rev-vdW-DF2 run on In3NAs2 [P3m1], Ge_{As} (site 1 of 2), 25% Ge finished: DOS near E_F (about ±0.4 eV) = 0.204 states/eV per atom
rev-vdW-DF2 run on SnSSe [P3m1], free-standing 2D crystal, 2 layers finished: ionization energy = 6.18 eV